DFT results

When ZnCd2STe2 in Imm2, orthorhombic (+2% biaxial strain in the (001) plane) is calculated with PBE+D3, the strain energy E_s is 2.964 meV atom⁻¹ and the ⟨σ_∥⟩ (tension positive) is 0.886 GPa.
We ran PBE+D3(BJ) on BiCdO2Cl in P2_1/m, monoclinic (+0.5% uniaxial strain along [001]) and found that its strain energy E_s is 0.083 meV atom⁻¹ and its tension-positive uniaxial stress is 0.309 GPa.
We ran PET-OMat-S (machine-learned potential) on ordered Mg0.125Zn0.875O in Pm, monoclinic (+1.6% biaxial strain in the (010) plane, other dimensions held) and found that its strain energy E_s is 5.411 meV atom⁻¹ and its ⟨σ_∥⟩ (tension positive) is 4.257 GPa.
When CaSrAsI in Pmm2, orthorhombic (+1% biaxial strain in the (001) plane, other dimensions held) is calculated with PET-OMat-S+D3(BJ) (machine-learned potential), the strain energy E_s is 1.269 meV atom⁻¹ and the ⟨σ_∥⟩ (tension positive) is 0.458 GPa.
When GaAl3N4 in P-43m (-3% biaxial strain in the (001) plane, other dimensions held) is calculated with GGA-PBEsol, the strain energy E_s is 28.49 meV atom⁻¹ and the ⟨σ_∥⟩ (tension positive) is -14.94 GPa.
We ran PBE+D3 on SnSSe in P6_3mc, hexagonal (+1.5% biaxial strain in the (0001) plane) and found that its strain energy E_s is 4.277 meV atom⁻¹ and its ⟨σ_∥⟩ (tension positive) is 1.768 GPa.
When hexagonal diamond Si in P6_3/mmc, hexagonal (+1.2% uniaxial strain along [1-100]) is calculated with GGA-PBE, the strain energy E_s is 1.487 meV atom⁻¹ and the tension-positive uniaxial stress is 1.948 GPa.
When LiInTe2 (lithium indium telluride) in P3m1, trigonal (+2.25% biaxial strain in the (0001) plane, other dimensions held) is calculated with GGA-PBEsol, the strain energy E_s is 6.814 meV atom⁻¹ and the ⟨σ_∥⟩ (tension positive) is 1.450 GPa.
When Cr2SbTe in P-6m2, hexagonal (+1.2% biaxial strain in the (0001) plane) is calculated with SevenNet-0 (machine-learned potential), the strain energy E_s is 1.373 meV atom⁻¹ and the ⟨σ_∥⟩ (tension positive) is 0.849 GPa.
When ordered WSe1.25Te0.75 in P3m1, trigonal (-1.5% uniaxial strain along [1-100]) is calculated with SevenNet-0+D3(BJ) (machine-learned potential), the strain energy E_s is 1.180 meV atom⁻¹ and the tension-positive uniaxial stress is -1.155 GPa.
We ran PET-MAD-S 1.6+D3(BJ) (machine-learned potential) on 1T-HfSe2 in P-3m1, trigonal (-1% biaxial strain in the (0001) plane) and found that its strain energy E_s is 2.127 meV atom⁻¹ and its ⟨σ_∥⟩ (tension positive) is -1.403 GPa.
When GeSi2O6 in C222, orthorhombic (-2.4% biaxial strain in the (001) plane) is calculated with GGA-PBEsol, the strain energy E_s is 6.156 meV atom⁻¹ and the ⟨σ_∥⟩ (tension positive) is -2.732 GPa.
When TiSi3O8 in C2/m, monoclinic (+1.5% biaxial strain in the (010) plane) is calculated with rigid-ion Morse (force field), the strain energy E_s is 4.583 meV atom⁻¹ and the ⟨σ_∥⟩ (tension positive) is 5.346 GPa.
We ran GGA-PBEsol on SnGaScMgN4 in Pm, monoclinic (+3.6% biaxial strain in the (100) plane) and found that its strain energy E_s is 22.99 meV atom⁻¹ and its ⟨σ_∥⟩ (tension positive) is 7.079 GPa.
We ran SevenNet-0 (machine-learned potential) on Ca2NBr in R-3m, rhombohedral (+0.75% biaxial strain in the (0001) plane) and found that its strain energy E_s is 0.959 meV atom⁻¹ and its ⟨σ_∥⟩ (tension positive) is 0.962 GPa.
When Ga2In5PAs6 in R3m, rhombohedral (+0.75% biaxial strain in the (0001) plane) is calculated with GFN1-xTB (tight binding), the strain energy E_s is 0.826 meV atom⁻¹ and the ⟨σ_∥⟩ (tension positive) is 0.680 GPa.
When zinc-blende SiGe in F-43m (+1.5% biaxial strain in the (001) plane, other dimensions held) is calculated with SevenNet-0 (machine-learned potential), the strain energy E_s is 5.180 meV atom⁻¹ and the ⟨σ_∥⟩ (tension positive) is 2.448 GPa.
We ran PET-OMAD-S (machine-learned potential) on ordered Ga0.75Al0.25N in Cm, monoclinic (+2.4% uniaxial strain along [001], other dimensions held) and found that its strain energy E_s is 6.657 meV atom⁻¹ and its tension-positive uniaxial stress is 7.794 GPa.
We ran SevenNet-0 (machine-learned potential) on Na3BS3 in C2/c (+4.5% shear strain between [001] and [010]) and found that its strain energy E_s is 0.996 meV atom⁻¹ and its shear component of the stress tensor is 0.341 GPa.
When CaCsI2Br in Pmmm, orthorhombic (-1% biaxial strain in the (001) plane) is calculated with GGA-PBEsol, the strain energy E_s is 1.083 meV atom⁻¹ and the ⟨σ_∥⟩ (tension positive) is -0.405 GPa.
We ran rev-vdW-DF2 on SnGeBi2Te5 in R3m, rhombohedral (+2.4% biaxial strain in the (0001) plane) and found that its strain energy E_s is 7.111 meV atom⁻¹ and its ⟨σ_∥⟩ (tension positive) is 1.425 GPa.
We ran PET-MAD-S 1.6 (machine-learned potential) on SnSi5 (tin silicide) in P2_1/m, monoclinic (-2% biaxial strain in the (001) plane) and found that its strain energy E_s is 9.244 meV atom⁻¹ and its ⟨σ_∥⟩ (tension positive) is -3.369 GPa.
When ordered Ta0.5Nb0.5P in Pc, monoclinic (+0.75% biaxial strain in the (001) plane) is calculated with GGA-PBEsol, the strain energy E_s is 2.178 meV atom⁻¹ and the ⟨σ_∥⟩ (tension positive) is 3.132 GPa.
When Al2Ga4PAs5 in Cm, monoclinic (+3% biaxial strain in the (100) plane) is calculated with PW91, the strain energy E_s is 18.69 meV atom⁻¹ and the ⟨σ_∥⟩ (tension positive) is 4.077 GPa.